{"formula": "V₂CoSe₄", "sg": "C2/m", "xc": "r2SCAN", "formation energy from the elements [eV/atom]": -0.79}
{"formula": "CuAlGeS4", "sg": "I-4", "case": "(100) surface", "xc": "r2SCAN", "specific surface energy [J/m^2]": 0.58}